Relaxed structures from a DFT study of AlI adsorbed on Al/Rh-terminated RhAl(110) precovered with 6.9 Cl per nm²

They can include metastable forms and reference structures, such as a clean host or a free molecule. Learned potentials proposed many of the starting structures, and made any amorphous part.

A slab (Al33Cl7IRh32), relaxed in rev-vdW-DF2 with the first 32 atoms held:
73
Lattice="10.3569 0 0 -3.4523 9.7646 0 0 0 25" pbc="T T F"
Rh 0.863 1.221 6
Al 3.452 1.221 6
Rh 6.042 1.221 6
Al 8.631 1.221 6
Al 0 3.662 6
Rh 2.589 3.662 6
Al 5.178 3.662 6
Rh 7.768 3.662 6
Rh -0.863 6.103 6
Al 1.726 6.103 6
Rh 4.315 6.103 6
Al 6.905 6.103 6
Al -1.726 8.544 6
Rh 0.863 8.544 6
Al 3.452 8.544 6
Rh 6.042 8.544 6
Al 0 0 8.114
Rh 2.589 0 8.114
Al 5.178 0 8.114
Rh 7.768 0 8.114
Rh -0.863 2.441 8.114
Al 1.726 2.441 8.114
Rh 4.315 2.441 8.114
Al 6.905 2.441 8.114
Al -1.726 4.882 8.114
Rh 0.863 4.882 8.114
Al 3.452 4.882 8.114
Rh 6.042 4.882 8.114
Rh -2.589 7.324 8.114
Al 0 7.324 8.114
Rh 2.589 7.324 8.114
Al 5.179 7.324 8.114
Al 3.44 1.203 10.225
Rh 6.075 1.195 10.203
Al 5.17 3.646 10.215
Al 0.007 3.662 10.25
Rh 2.594 3.653 10.199
Rh 7.801 3.651 10.211
Rh -0.86 6.104 10.21
Al 1.727 6.112 10.193
Rh 4.317 6.103 10.187
Al 6.916 6.093 10.207
Al -1.739 8.536 10.231
Rh 0.852 8.549 10.171
Al 3.467 8.548 10.229
Rh 6.033 8.567 10.225
Rh 0.849 1.235 10.26
Al 8.645 1.223 10.309
Rh 4.364 2.331 12.212
Rh 6.079 4.818 12.172
Rh 0.948 4.903 12.198
Rh 2.618 7.331 12.176
Rh 7.694 7.284 12.212
Rh -0.81 9.656 12.23
Al 6.862 2.452 12.322
Rh -0.86 2.463 12.413
Al 1.738 2.485 12.431
Al -1.674 4.863 12.449
Al 3.476 4.859 12.387
Al -0.005 7.327 12.415
Al 5.167 7.294 12.362
Al 1.725 9.724 12.356
Al -3.449 9.759 12.446
Rh 7.772 0.005 12.47
Cl 3.012 2.544 14.338
Cl 4.717 5.394 14.288
Cl 1.076 6.499 14.303
Cl 8.147 5.923 14.386
Cl -2.228 9.481 14.366
Al 8.182 1.547 14.522
Cl -0.372 2.664 15.005
I 4.385 8.826 15.168
Cl 6.536 2.583 15.41

A slab (Al33Cl7IRh32), relaxed in rev-vdW-DF2 with the first 32 atoms held:
73
Lattice="10.3569 0 0 -3.4523 9.7646 0 0 0 25" pbc="T T F"
Rh 0.863 1.221 6
Al 3.452 1.221 6
Rh 6.042 1.221 6
Al 8.631 1.221 6
Al 0 3.662 6
Rh 2.589 3.662 6
Al 5.178 3.662 6
Rh 7.768 3.662 6
Rh -0.863 6.103 6
Al 1.726 6.103 6
Rh 4.315 6.103 6
Al 6.905 6.103 6
Al -1.726 8.544 6
Rh 0.863 8.544 6
Al 3.452 8.544 6
Rh 6.042 8.544 6
Al 0 0 8.114
Rh 2.589 0 8.114
Al 5.178 0 8.114
Rh 7.768 0 8.114
Rh -0.863 2.441 8.114
Al 1.726 2.441 8.114
Rh 4.315 2.441 8.114
Al 6.905 2.441 8.114
Al -1.726 4.882 8.114
Rh 0.863 4.882 8.114
Al 3.452 4.882 8.114
Rh 6.042 4.882 8.114
Rh -2.589 7.324 8.114
Al 0 7.324 8.114
Rh 2.589 7.324 8.114
Al 5.179 7.324 8.114
Rh 0.852 1.222 10.195
Al 3.449 1.231 10.221
Rh 6.033 1.232 10.201
Al 8.615 1.22 10.223
Al -0.023 3.677 10.249
Rh 2.589 3.677 10.209
Al 5.172 3.66 10.224
Rh 7.754 3.673 10.207
Rh -0.885 6.109 10.221
Al 1.723 6.111 10.225
Rh 4.319 6.094 10.183
Al 6.919 6.119 10.243
Al -1.731 8.543 10.242
Rh 0.851 8.546 10.201
Al 3.45 8.543 10.195
Rh 6.052 8.535 10.219
Rh 7.676 0.009 12.176
Rh 2.495 0.088 12.208
Rh 4.234 2.52 12.226
Rh 9.387 2.456 12.223
Rh 0.791 4.982 12.235
Rh 2.559 7.383 12.173
Rh 6.039 4.952 12.268
Rh 7.751 7.357 12.322
Al 5.121 0.044 12.413
Al 1.679 2.494 12.357
Al 5.165 7.297 12.399
Al -0.028 7.365 12.444
Al 10.327 0.022 12.462
Al 6.859 2.484 12.475
Al 3.467 4.911 12.542
Al 8.624 4.852 12.619
Cl 5.529 1.919 14.345
Cl 4.051 8.12 14.27
Cl 0.214 8.909 14.295
Cl -0.328 1.263 14.388
Cl 2.067 4.7 14.39
Al 6.605 5.516 14.624
Cl 7.463 7.613 14.817
Cl 8.638 4.545 15.03
I 5.143 5.098 16.623

A slab (Al33Cl7IRh32), relaxed in rev-vdW-DF2 with the first 32 atoms held:
73
Lattice="10.3569 0 0 -3.4523 9.7646 0 0 0 25" pbc="T T F"
Rh 0.863 1.221 6
Al 3.452 1.221 6
Rh 6.042 1.221 6
Al 8.631 1.221 6
Al 0 3.662 6
Rh 2.589 3.662 6
Al 5.178 3.662 6
Rh 7.768 3.662 6
Rh -0.863 6.103 6
Al 1.726 6.103 6
Rh 4.315 6.103 6
Al 6.905 6.103 6
Al -1.726 8.544 6
Rh 0.863 8.544 6
Al 3.452 8.544 6
Rh 6.042 8.544 6
Al 0 0 8.114
Rh 2.589 0 8.114
Al 5.178 0 8.114
Rh 7.768 0 8.114
Rh -0.863 2.441 8.114
Al 1.726 2.441 8.114
Rh 4.315 2.441 8.114
Al 6.905 2.441 8.114
Al -1.726 4.882 8.114
Rh 0.863 4.882 8.114
Al 3.452 4.882 8.114
Rh 6.042 4.882 8.114
Rh -2.589 7.324 8.114
Al 0 7.324 8.114
Rh 2.589 7.324 8.114
Al 5.179 7.324 8.114
Rh 0.856 1.215 10.228
Al 3.439 1.231 10.207
Rh 6.049 1.228 10.166
Al 8.639 1.215 10.21
Al -0.019 3.675 10.25
Rh 2.574 3.668 10.207
Al 5.179 3.669 10.209
Rh 7.769 3.666 10.214
Rh -0.875 6.104 10.2
Al 1.714 6.122 10.238
Rh 4.311 6.113 10.221
Al 6.895 6.08 10.248
Al -1.711 8.54 10.24
Rh 0.844 8.542 10.184
Rh 6.053 8.531 10.214
Al 3.463 8.552 10.221
Rh 2.665 0.012 12.233
Rh 7.714 0.075 12.197
Rh 9.414 2.439 12.22
Rh 4.285 2.482 12.167
Rh 5.948 4.882 12.241
Rh 0.793 4.977 12.228
Rh 2.537 7.439 12.214
Al 5.18 0.042 12.311
Rh 7.772 7.305 12.289
Al 6.897 2.443 12.411
Al 1.661 2.505 12.436
Al 3.407 4.92 12.433
Al -3.4 9.672 12.432
Al 5.253 7.294 12.526
Al 8.618 4.88 12.614
Al -0.009 7.376 12.662
Cl 9.34 0.861 14.246
Cl 2.254 1.325 14.333
Cl 5.757 3.131 14.296
Cl 2.14 4.705 14.357
Cl 3.925 7.605 14.351
Al -2.192 7.028 14.703
Cl 8.592 4.789 15.023
Cl 0.011 7.631 15.047
I 6.895 7.836 16.705

A slab (Al33Cl7IRh32), relaxed in rev-vdW-DF2 with the first 32 atoms held:
73
Lattice="10.3569 0 0 -3.4523 9.7646 0 0 0 25" pbc="T T F"
Rh 0.863 1.221 6
Al 3.452 1.221 6
Rh 6.042 1.221 6
Al 8.631 1.221 6
Al 0 3.662 6
Rh 2.589 3.662 6
Al 5.178 3.662 6
Rh 7.768 3.662 6
Rh -0.863 6.103 6
Al 1.726 6.103 6
Rh 4.315 6.103 6
Al 6.905 6.103 6
Al -1.726 8.544 6
Rh 0.863 8.544 6
Al 3.452 8.544 6
Rh 6.042 8.544 6
Al 0 0 8.114
Rh 2.589 0 8.114
Al 5.178 0 8.114
Rh 7.768 0 8.114
Rh -0.863 2.441 8.114
Al 1.726 2.441 8.114
Rh 4.315 2.441 8.114
Al 6.905 2.441 8.114
Al -1.726 4.882 8.114
Rh 0.863 4.882 8.114
Al 3.452 4.882 8.114
Rh 6.042 4.882 8.114
Rh -2.589 7.324 8.114
Al 0 7.324 8.114
Rh 2.589 7.324 8.114
Al 5.179 7.324 8.114
Rh 0.852 1.222 10.196
Al 3.449 1.231 10.221
Rh 6.033 1.232 10.2
Al 8.615 1.218 10.224
Al -0.023 3.676 10.248
Rh 2.588 3.676 10.208
Al 5.172 3.661 10.224
Rh 7.754 3.671 10.208
Rh -0.886 6.109 10.22
Al 1.722 6.111 10.224
Rh 4.319 6.094 10.183
Al 6.919 6.119 10.243
Al -1.731 8.544 10.242
Rh 0.851 8.547 10.201
Al 3.449 8.543 10.194
Rh 6.052 8.535 10.22
Rh 7.671 0.006 12.178
Rh 2.496 0.09 12.208
Rh 4.232 2.524 12.225
Rh 9.387 2.457 12.223
Rh 0.789 4.982 12.233
Rh 2.56 7.378 12.172
Rh 6.039 4.955 12.267
Rh -2.601 7.358 12.323
Al 5.121 0.046 12.414
Al 1.679 2.496 12.361
Al 5.166 7.297 12.398
Al -0.026 7.367 12.44
Al 10.327 0.022 12.46
Al 6.86 2.482 12.478
Al 3.461 4.914 12.538
Al 8.624 4.852 12.619
Cl 5.526 1.939 14.347
Cl 4.057 8.129 14.269
Cl 0.228 8.914 14.291
Cl -0.313 1.266 14.386
Cl 2.049 4.685 14.389
Al 6.608 5.522 14.624
Cl 7.471 7.616 14.819
Cl 8.631 4.54 15.035
I 5.135 5.11 16.615

A slab (Al33Cl7IRh32), relaxed in rev-vdW-DF2 with the first 32 atoms held:
73
Lattice="10.3569 0 0 -3.4523 9.7646 0 0 0 25" pbc="T T F"
Rh 0.863 1.221 6
Al 3.452 1.221 6
Rh 6.042 1.221 6
Al 8.631 1.221 6
Al 0 3.662 6
Rh 2.589 3.662 6
Al 5.178 3.662 6
Rh 7.768 3.662 6
Rh -0.863 6.103 6
Al 1.726 6.103 6
Rh 4.315 6.103 6
Al 6.905 6.103 6
Al -1.726 8.544 6
Rh 0.863 8.544 6
Al 3.452 8.544 6
Rh 6.042 8.544 6
Al 0 0 8.114
Rh 2.589 0 8.114
Al 5.178 0 8.114
Rh 7.768 0 8.114
Rh -0.863 2.441 8.114
Al 1.726 2.441 8.114
Rh 4.315 2.441 8.114
Al 6.905 2.441 8.114
Al -1.726 4.882 8.114
Rh 0.863 4.882 8.114
Al 3.452 4.882 8.114
Rh 6.042 4.882 8.114
Rh -2.589 7.324 8.114
Al 0 7.324 8.114
Rh 2.589 7.324 8.114
Al 5.179 7.324 8.114
Rh 0.86 1.228 10.21
Al 3.436 1.203 10.217
Rh 6.021 1.228 10.183
Al 8.613 1.212 10.222
Al -0.008 3.661 10.214
Rh 2.582 3.677 10.181
Al 5.183 3.686 10.226
Rh 7.762 3.673 10.201
Rh -0.864 6.105 10.211
Al 1.729 6.096 10.238
Al -1.72 8.547 10.196
Rh 0.879 8.541 10.189
Al 3.438 8.546 10.242
Rh 6.029 8.543 10.208
Rh 4.322 6.098 10.251
Al 6.897 6.108 10.269
Rh 2.561 0 12.198
Rh 7.65 0.052 12.219
Rh 4.259 2.466 12.233
Rh 9.379 2.485 12.184
Rh 0.856 4.803 12.208
Rh -2.596 7.424 12.21
Rh 2.476 7.373 12.233
Rh 6.003 4.871 12.312
Al 10.299 0.038 12.402
Al 6.844 2.436 12.393
Al 8.564 4.948 12.445
Al 0.02 7.322 12.414
Al 1.745 2.425 12.476
Al 3.425 4.858 12.524
Al 5.207 7.316 12.478
Al 5.136 0.07 12.693
Cl 0.255 1.571 14.253
Cl -1.149 8.14 14.277
Cl 5.097 8.718 14.33
Cl -0.528 4.886 14.358
Cl 2.99 6.122 14.386
Al 4.539 2.427 14.647
Cl 6.318 3.889 14.819
Cl 5.304 0.321 15.123
I 2.973 2.973 16.535

A slab (Al32Cl7Rh32), relaxed in rev-vdW-DF2 with the first 32 atoms held:
71
Lattice="10.3569 0 0 -3.4523 9.7646 0 0 0 25" pbc="T T F"
Rh 0.863 1.221 6
Al 3.452 1.221 6
Rh 6.042 1.221 6
Al 8.631 1.221 6
Al 0 3.662 6
Rh 2.589 3.662 6
Al 5.178 3.662 6
Rh 7.768 3.662 6
Rh -0.863 6.103 6
Al 1.726 6.103 6
Rh 4.315 6.103 6
Al 6.905 6.103 6
Al -1.726 8.544 6
Rh 0.863 8.544 6
Al 3.452 8.544 6
Rh 6.042 8.544 6
Al 0 0 8.114
Rh 2.589 0 8.114
Al 5.178 0 8.114
Rh 7.768 0 8.114
Rh -0.863 2.441 8.114
Al 1.726 2.441 8.114
Rh 4.315 2.441 8.114
Al 6.905 2.441 8.114
Al -1.726 4.882 8.114
Rh 0.863 4.882 8.114
Al 3.452 4.882 8.114
Rh 6.042 4.882 8.114
Rh -2.589 7.324 8.114
Al 0 7.324 8.114
Rh 2.589 7.324 8.114
Al 5.179 7.324 8.114
Rh 0.851 1.231 10.213
Al 3.449 1.238 10.22
Rh 6.034 1.235 10.206
Al 8.618 1.225 10.25
Rh 2.574 3.673 10.224
Al 5.179 3.671 10.243
Rh 7.766 3.659 10.226
Rh -0.881 6.1 10.191
Al 1.718 6.106 10.219
Rh 4.325 6.089 10.196
Al 6.909 6.097 10.23
Rh 0.854 8.548 10.184
Al 3.454 8.549 10.184
Rh 6.037 8.545 10.213
Al -1.731 8.558 10.2
Al -0.005 3.675 10.252
Rh 2.558 7.392 12.139
Rh 2.512 0.075 12.168
Rh 4.216 2.524 12.225
Rh 0.784 5.006 12.247
Rh 5.98 4.971 12.245
Rh -2.53 7.354 12.193
Rh 4.214 9.752 12.204
Rh 9.414 2.517 12.252
Al 5.116 0.046 12.402
Al 5.184 7.315 12.417
Al -0.008 7.379 12.429
Al 10.274 0.063 12.457
Al 6.891 2.423 12.49
Al 1.688 2.469 12.519
Al 3.444 4.911 12.505
Al 8.619 4.912 12.549
Cl 4.069 8.166 14.268
Cl 7.295 8.583 14.333
Cl 0.335 8.93 14.284
Cl 5.513 2.085 14.352
Cl 0.324 2.256 14.408
Cl 7.335 4.94 14.439
Cl 2.197 5.087 14.408
